Relaxed structures from a DFT study of an N vacancy near the interface of SiO2 on GaN(1-100)

They can include metastable forms and reference structures, such as a clean host or a free molecule. Learned potentials proposed many of the starting structures, and made any amorphous part.

A periodic cell (Ga160H8N159O140Si70, charge -1), relaxed in HSE06:
537
Lattice="12.7344 10.3688 0 -12.7344 10.3688 0 -0.7418 0.9081 25.2844" pbc="T T T"
N -1.851 4.693 0.414
N -1.85 15.058 0.426
Ga -1.839 2.718 0.594
Ga 1.382 8.035 0.635
N -11.279 10.03 0.605
N 1.453 10.026 0.622
Ga -1.836 13.083 0.609
N 4.559 15.191 0.626
Ga 1.381 18.406 0.607
Ga 1.395 2.793 0.699
N -5.041 4.595 0.684
N 1.389 4.744 0.685
N 4.558 4.832 0.656
Ga -1.808 7.922 0.674
Ga -5.019 8.012 0.68
Ga 7.723 8.003 0.71
N -1.89 9.878 0.659
N 10.843 9.875 0.65
Ga 1.393 13.147 0.707
N -5.033 14.97 0.713
N 1.384 15.1 0.679
Ga -1.813 18.29 0.663
Ga -8.198 8.047 0.801
N -8.124 10.006 0.832
N 4.609 9.998 0.848
Ga -8.154 13.244 0.824
Ga 4.58 13.232 0.81
Ga 4.526 8.045 0.856
N -5.046 9.982 0.911
N 7.685 9.973 0.911
Ga 7.717 13.051 0.932
Ga -5.011 13.056 0.956
Ga -0.223 0.23 1.501
Ga -3.419 5.353 1.527
Ga -0.261 5.417 1.485
Ga -0.225 10.589 1.524
Ga -0.261 15.776 1.482
N -0.233 2.179 1.573
Ga -6.579 5.413 1.646
Ga 2.949 5.478 1.63
N -3.424 7.301 1.597
N -0.189 7.368 1.612
N -0.234 12.542 1.589
Ga -3.405 15.715 1.558
Ga 2.957 15.837 1.597
N -3.402 17.663 1.632
N -0.192 17.731 1.59
Ga 6.159 5.415 1.672
N -6.593 7.358 1.678
N 2.893 7.419 1.733
N 6.15 7.357 1.704
Ga -9.758 10.648 1.7
Ga -3.393 10.569 1.736
Ga 2.975 10.635 1.716
Ga 9.336 10.566 1.723
N -3.338 12.514 1.734
N 9.389 12.507 1.711
N -9.765 12.599 1.7
N 2.973 12.588 1.695
N 2.907 17.781 1.67
Ga -6.597 10.628 1.843
Ga 6.137 10.624 1.848
N -6.631 12.567 1.843
N 6.104 12.562 1.833
Ga -0.233 2.814 3.418
N -3.426 4.746 3.38
N -0.237 4.773 3.352
Ga -3.416 7.955 3.444
N -0.208 9.952 3.391
Ga -0.235 13.166 3.433
N -3.391 15.122 3.427
N -0.241 15.136 3.357
N 2.96 15.169 3.434
Ga -0.207 18.361 3.426
N -0.207 20.323 3.372
Ga -3.378 2.8 3.508
Ga 2.949 2.859 3.521
N 2.947 4.816 3.465
Ga -6.594 7.987 3.518
Ga -0.209 7.984 3.472
Ga 6.148 7.987 3.54
Ga 9.342 7.952 3.47
N -3.391 9.914 3.532
N 9.341 9.907 3.521
N -9.779 9.975 3.503
N 2.959 9.974 3.521
Ga -3.363 13.164 3.535
Ga 2.958 13.211 3.513
N -6.593 15.16 3.508
N 6.132 15.158 3.483
Ga 2.929 18.386 3.501
Ga 2.896 8.017 3.587
N -6.596 9.939 3.612
N 6.141 9.937 3.618
Ga -6.594 13.211 3.618
Ga 6.139 13.209 3.607
Ga -1.831 5.381 4.309
N -1.831 7.324 4.311
Ga 1.343 15.782 4.345
N -1.787 2.139 4.38
N 1.342 2.204 4.389
Ga -4.984 5.404 4.378
Ga 4.534 5.438 4.419
Ga 1.322 5.46 4.384
N -4.997 7.348 4.405
N 7.759 7.348 4.426
N -8.21 7.381 4.421
N 4.535 7.381 4.441
Ga -1.769 10.525 4.421
Ga -11.39 10.617 4.376
Ga 1.347 10.599 4.399
Ga 10.956 10.564 4.37
N -1.78 12.505 4.428
N 7.764 12.537 4.441
N 1.351 12.566 4.387
Ga -4.971 15.772 4.401
Ga -1.796 15.774 4.352
Ga 4.535 15.803 4.399
N -1.782 17.724 4.388
N 1.348 17.735 4.413
Ga -8.204 10.611 4.459
Ga -4.97 10.582 4.456
Ga 4.534 10.606 4.473
Ga 7.764 10.58 4.456
N -4.968 12.542 4.451
N -8.209 12.565 4.46
N 4.531 12.563 4.462
N 1.313 7.407 4.558
N -1.909 4.674 6.122
Ga -1.827 2.771 6.21
Ga 1.331 2.866 6.226
N -5.012 4.764 6.215
N 1.311 4.825 6.219
N 4.549 4.786 6.249
Ga -1.715 7.754 6.231
Ga -4.985 7.996 6.243
N 10.949 9.949 6.218
N -11.369 9.965 6.211
N 1.384 10.009 6.237
Ga -1.795 13.183 6.242
Ga 1.36 13.19 6.227
N -4.972 15.135 6.24
N -1.8 15.143 6.203
N 1.36 15.152 6.195
N 4.546 15.161 6.235
Ga -1.776 18.365 6.233
Ga 1.367 18.38 6.248
Ga -8.198 8.016 6.263
Ga 4.566 8.011 6.281
Ga 7.768 7.995 6.262
N -1.74 9.83 6.25
N -4.971 9.948 6.274
N 7.759 9.945 6.276
N -8.193 9.967 6.274
N 4.553 9.965 6.287
Ga -8.191 13.206 6.277
Ga -4.963 13.177 6.277
Ga 4.55 13.207 6.276
Ga 7.757 13.184 6.265
Ga 1.316 8.052 6.556
Ga -0.382 5.567 7.014
N -0.234 2.178 7.138
Ga -3.412 5.388 7.128
Ga 2.931 5.437 7.146
N -3.413 7.337 7.139
Ga -3.336 10.544 7.146
N -9.803 12.573 7.14
Ga -0.218 15.784 7.149
Ga 2.945 15.799 7.137
Ga 6.151 15.793 7.143
N -6.601 7.374 7.158
N 3.035 7.37 7.243
N 6.174 7.368 7.175
Ga -9.793 10.617 7.156
Ga -6.579 10.599 7.157
Ga -0.201 10.595 7.178
Ga 2.96 10.615 7.182
Ga 6.156 10.6 7.167
Ga 9.359 10.583 7.159
N -3.371 12.523 7.18
N 9.334 12.527 7.184
N -6.576 12.556 7.163
N -0.221 12.561 7.161
N 2.955 12.572 7.157
N 6.157 12.557 7.166
Ga -6.574 15.787 7.154
Ga -3.378 15.779 7.155
N -3.36 17.731 7.16
N -0.198 17.738 7.202
N 2.946 17.752 7.199
Ga -0.208 20.968 7.151
Ga -0.223 2.887 8.934
N -0.215 4.859 8.903
Ga 0.057 8.088 8.933
N -3.371 4.783 8.982
N 2.962 4.795 8.976
Ga -6.571 8.012 8.993
Ga -3.312 8.007 8.953
Ga 6.166 8.011 9.011
N -9.777 9.975 8.985
N -6.582 9.963 8.979
N -3.367 9.965 8.99
N -0.186 10.047 9.032
N 2.978 9.979 9.012
N 6.162 9.964 8.99
N 9.366 9.964 8.993
Ga -9.775 13.214 8.963
Ga -6.566 13.205 8.989
Ga -3.386 13.19 9.014
Ga -0.218 13.196 8.988
Ga 2.974 13.215 8.974
Ga 6.175 13.211 8.989
Ga 9.351 13.204 9.009
N -3.375 15.145 8.996
N -6.557 15.157 8.995
N -0.213 15.159 8.995
N 2.963 15.173 8.973
N 6.177 15.165 8.987
Ga -3.349 18.378 8.99
N -0.199 20.328 8.982
Ga 2.997 8.025 9.088
Ga -0.173 18.382 9.052
Ga 2.963 18.398 9.051
N 1.356 2.194 9.838
N -4.938 7.362 9.841
N -1.783 2.215 9.915
Ga -4.948 5.411 9.918
Ga 4.564 5.445 9.872
Ga -1.773 5.457 9.893
Ga 1.369 5.484 9.882
N -1.668 7.409 9.851
N 7.786 7.355 9.869
Ga -11.356 10.595 9.92
Ga -8.177 10.595 9.896
Ga -4.983 10.618 9.859
Ga -1.779 10.618 9.914
Ga 4.57 10.597 9.917
Ga 7.752 10.625 9.873
Ga 10.961 10.621 9.895
N -8.168 12.554 9.859
N -4.99 12.577 9.947
N -1.801 12.584 9.949
N 1.388 12.572 9.872
N 4.579 12.561 9.871
N 7.751 12.581 9.947
Ga -4.959 15.771 9.933
Ga -1.798 15.775 9.95
Ga 1.377 15.825 9.907
Ga 4.569 15.816 9.87
N -8.172 7.397 9.969
N 4.598 7.392 10.002
Ga 1.405 10.607 9.96
N -1.768 17.731 9.951
N 1.41 17.771 10.075
N 1.5 7.405 10.175
Ga 1.377 2.879 11.616
Ga -4.935 8.039 11.62
Ga 7.786 8.038 11.648
Ga 1.389 13.255 11.645
Ga -1.78 2.87 11.744
N 1.363 4.831 11.693
N 4.571 4.805 11.676
Ga -1.72 8.015 11.701
N -11.342 9.942 11.745
N -8.192 9.964 11.718
N -5 9.983 11.661
N -1.77 9.963 11.725
N 4.55 9.965 11.739
N 7.736 9.984 11.674
N 10.961 9.961 11.712
Ga -8.176 13.219 11.656
Ga 4.566 13.224 11.665
N 1.371 15.218 11.722
N 4.573 15.182 11.675
N -4.932 4.783 11.783
N -1.811 4.82 11.76
Ga -8.143 8.031 11.83
N 1.41 9.953 11.785
Ga -5.012 13.202 11.806
Ga -1.787 13.225 11.781
Ga 7.727 13.211 11.803
N -4.939 15.146 11.796
N -1.82 15.174 11.809
Ga -1.765 18.381 11.766
Ga 4.597 8.027 11.859
Ga 1.453 8.025 12.042
Ga 1.422 18.392 12.002
N -9.784 12.6 12.501
N 2.965 12.613 12.524
N -0.162 2.155 12.597
Ga 2.985 5.419 12.634
N -6.465 7.34 12.586
N 6.273 7.335 12.626
N -3.371 7.432 12.603
Ga -6.587 10.548 12.649
Ga -3.395 10.582 12.579
Ga 9.343 10.594 12.58
N -3.39 12.517 12.638
N -0.153 12.529 12.616
N 9.357 12.529 12.62
Ga -6.58 15.748 12.649
Ga 2.998 15.792 12.65
Ga 6.166 15.753 12.637
N -3.397 17.8 12.65
Ga -0.201 5.383 12.72
Ga -9.766 10.622 12.701
Ga -0.189 10.554 12.694
Ga 2.982 10.63 12.732
Ga 6.151 10.551 12.669
N -6.637 12.511 12.718
N 6.106 12.517 12.72
Ga -0.205 15.748 12.749
Ga -0.193 20.926 12.678
Ga -3.368 5.453 12.781
Ga -3.387 15.818 12.808
N -0.221 7.334 12.895
N -0.228 17.704 12.904
N 3.139 7.366 13.134
N 3.119 17.751 13.095
H -3.368 12.783 13.622
H 9.393 12.804 13.601
O 2.879 4.452 14.133
Si -9.843 13.237 14.14
Si 0.039 2.775 14.222
O -0.19 4.353 14.224
Si -6.338 7.97 14.228
Si -3.489 8.179 14.215
O -6.617 9.539 14.171
O 6.119 9.542 14.192
O -3.556 9.771 14.173
O 9.189 9.788 14.178
H -9.845 10.286 14.184
H 2.933 10.311 14.219
Si 0.051 13.144 14.243
Si 2.907 13.249 14.161
O -6.744 14.776 14.176
O 2.894 14.834 14.153
O 6.007 14.786 14.169
Si 6.399 7.973 14.265
O -0.221 9.619 14.267
Si -6.98 13.209 14.32
Si 5.769 13.219 14.32
O -0.181 14.722 14.253
Si -3.495 18.564 14.25
O -0.213 19.997 14.256
Si -0.573 8.078 14.494
Si -0.569 18.461 14.504
O -3.266 5.046 14.569
O -3.288 15.427 14.591
O 1.506 2.31 14.763
O -4.878 7.594 14.844
O -8.467 12.727 14.801
O 1.521 12.691 14.786
O 4.286 12.746 14.82
O -7.502 7.089 14.925
Si 3.668 7.466 14.896
O 7.858 7.622 14.899
O -2.115 7.748 14.918
Si 3.658 17.866 14.868
O -2.11 18.138 14.935
O -1.076 1.95 15.049
O 5.25 7.085 14.973
O -1.066 12.306 15.052
O -6.081 12.535 15.447
O 6.676 12.531 15.431
O 0.174 7.389 15.744
O -9.019 8.927 15.675
O 3.701 8.902 15.693
O 2.868 16.839 15.828
O 0.176 17.776 15.755
O 2.889 6.431 15.857
Si -3.37 4.733 16.141
Si -3.393 15.095 16.156
O -4.824 4.146 16.496
O -4.856 14.532 16.514
Si -1.355 2.326 16.588
O -2.336 3.575 16.591
Si -1.382 12.678 16.585
O -2.383 13.908 16.572
Si -5.489 13.102 16.832
Si 7.279 13.085 16.814
O 8.259 11.867 17.135
O -3.137 5.895 17.239
O -4.514 11.886 17.176
O 0.044 2.742 17.265
Si -8.828 9.172 17.28
Si 3.902 9.156 17.294
O -0.001 13.119 17.279
O -3.123 16.242 17.26
Si 0.105 7.585 17.36
O -1.979 11.411 17.382
O 10.787 11.434 17.402
Si 0.103 17.962 17.373
Si 2.795 6.411 17.483
Si 2.798 16.798 17.456
O 0.411 9.157 17.579
O -9.941 10.294 17.637
O 0.395 19.536 17.597
O 2.802 10.29 17.653
O 1.249 6.583 17.919
O 1.259 16.966 17.918
O -9.093 7.717 17.955
O 3.628 7.708 17.98
O -7.449 9.644 18.009
O 5.287 9.623 18.013
O 6.31 13.334 18.065
O -6.464 13.364 18.076
O 3.427 15.476 18.131
O 3.42 5.098 18.18
O -1.247 7.286 18.169
Si -3.375 11.476 18.197
Si 9.373 11.464 18.186
O -1.242 17.645 18.187
Si -11.288 9.995 18.482
Si 1.445 9.988 18.48
Si -2.619 6.56 18.609
Si -2.613 16.915 18.628
Si 0.435 2.515 18.813
O 9.045 10.037 18.784
O -3.704 10.061 18.815
Si 0.436 12.881 18.81
O 0.81 11.338 19.042
O 1.638 3.479 19.146
O -3.786 7.547 19.121
O -11.909 11.347 19.059
O 1.667 13.826 19.085
O -3.784 17.9 19.134
O -3.282 12.634 19.323
O 9.414 12.61 19.327
Si 3.109 14.418 19.323
Si 3.099 4.035 19.366
O -8.594 13.184 19.409
O 4.172 13.219 19.393
Si 5.75 12.945 19.517
Si -7.007 12.951 19.529
Si -7.1 9.872 19.602
Si 5.629 9.857 19.605
O 1.842 9.023 19.687
O 1.858 19.388 19.677
O -0.788 2.941 19.754
Si -4.175 8.926 19.84
Si 8.564 8.923 19.829
O -6.682 11.412 19.834
O 6.032 11.4 19.835
O -0.748 13.31 19.799
O -2.308 5.631 19.925
O -2.307 15.986 19.944
O -5.79 9.006 20.046
O 6.952 9.006 20.041
Si -2.141 2.409 20.426
Si -2.117 12.772 20.44
O -8.414 9.597 20.528
O 4.317 9.566 20.532
O -6.359 13.809 20.745
O 6.416 13.791 20.731
O 3.13 4.691 20.831
Si -9.806 8.804 20.845
Si 2.916 8.788 20.848
O 3.097 15.091 20.78
O 3.308 7.246 20.93
O 3.344 17.639 20.938
O -1.84 11.287 20.972
O 10.892 11.303 20.975
O -4.574 5.353 21.144
O 5.474 5.84 21.245
O -3.306 9.108 21.21
O 9.429 9.12 21.199
O -4.574 15.699 21.168
O 5.47 16.175 21.222
Si -2.974 5.105 21.314
Si -2.974 15.456 21.332
O -2.646 3.524 21.47
O -2.636 13.877 21.489
Si 6.697 15.16 21.535
Si 3.875 16.267 21.527
Si 3.876 5.903 21.55
Si -6.051 15.17 21.555
O -0.677 8.991 21.793
Si -2.02 9.916 21.804
O -0.674 19.375 21.772
Si -2.021 20.295 21.794
O -10.675 9.179 22.141
O 2.057 9.16 22.154
O -2.4 5.778 22.704
O -2.398 16.133 22.72
Si 0.581 9.292 22.811
Si 0.581 19.675 22.791
O 3.474 5.809 23.125
O -12.427 10.887 23.123
O 0.305 10.874 23.136
O 3.471 16.152 23.1
O 6.719 15.042 23.156
O -6.044 15.052 23.176
O -2.221 10.42 23.317
O 10.514 10.416 23.312
O -4.531 11.04 23.842
O 8.2 11.027 23.839
O 5.411 11.05 23.904
O -7.315 11.082 23.898
O 2.615 11.245 23.869
O -10.112 11.267 23.855
O -4.473 6.61 23.956
O -4.475 16.963 23.964
Si -2.865 6.464 24.11
O -7.119 6.797 24.116
Si -2.87 16.823 24.119
O 0.548 18.81 24.148
Si -5.841 5.846 24.246
O 5.615 6.812 24.157
O 0.556 8.435 24.173
Si -2.997 11.393 24.304
Si 9.732 11.39 24.295
Si 1.086 11.648 24.288
Si -11.644 11.661 24.273
Si -5.848 16.218 24.271
O -2.656 2.582 24.369
O 0.785 2.854 24.379
Si 4.024 6.62 24.4
O -2.295 7.916 24.387
H -5.762 8.746 24.446
O -2.651 12.955 24.38
O 0.78 13.21 24.386
Si 4.027 16.974 24.366
O -2.305 18.279 24.383
O -9.265 8.084 24.52
H 7.03 8.718 24.48
Si 4.017 11.65 24.523
Si -8.712 11.674 24.515
O 3.458 8.093 24.569
Si -5.881 11.538 24.558
Si 6.845 11.52 24.553
O 4.063 13.243 24.557
O -8.67 13.266 24.564
O -5.787 13.11 24.672
O 6.926 13.092 24.655
H 0.685 5.992 25.006
H 0.671 16.337 24.997
